Q: What does HSE06 give for a neutral Ti vacancy (VTi) (site 3 of 4) in Ti4GeSb7 (space group No. 6) (supercell size: 24 atoms)?
A: The DOS within ~0.4 eV of EF is 0.381 states/eV per atom.